DFT results

Ni3Pd3Sn2 (Pmmm, no. 47) was studied in r²SCAN, where its lattice constant a equals 3.879 Å, its cell parameter along the b axis equals 3.879 Å and its length of lattice vector c equals 7.630 Å.